DFT results

Compound, Method, Work of separation W_sep [J/m²], Shortest distance across the interface [angstrom], Dipole-induced potential shift at the interface [eV]
Te₂SO₇ (010)/La₂SiO₅ (010) interface, r2SCAN+rVV10, 0.21, 2.74, -0.62